First-principles data

With PET-OMat-S (machine-learned potential), we obtain for Sr4PdPb in Pmn21 an E_f of -0.45 eV/atom.

With PBEsol+D3(BJ), we obtain for a neutral As antisite on the Sb site (site 1 of 2) in In5As3Sb2 in Cm (30-atom supercell, referenced to the pure elements) (remark: doubtful: it includes the strain energy of another functional's geometry) an energy of formation of -0.20 eV.

With GGA-PBE, we obtain for the (11-20) surface of 2H-ScCuO2 in P63/mmc (6.4 Å film) a conduction band minimum below the vacuum level of 2.09 eV.

Calculations on the (001) surface of Au in I4/mmm (7.2 Å film) with GGA-PBEsol (remark: doubtful) yield a mean nearest-neighbor separation of 2.794 angstrom and a minimum atomic pair distance r_min of 2.788 angstrom.